Ag-Cu compound AgCu (Cmmm, No. 65), (001) facet, film thickness 9.6 Å; LDA (remark: doubtful: the k-mesh, or the interpolation on it, may be too coarse); electronic DOS in a window of about ±0.2 eV centered on the Fermi energy: 0.365 states/eV per atom
Ta3W2C5 (tantalum tungsten carbide) (Immm, No. 71), (010) facet, film thickness 4.4 Å; r2SCAN+D3(BJ); electronic DOS in a window of about ±0.2 eV centered on the Fermi energy: 0.454 states/eV per atom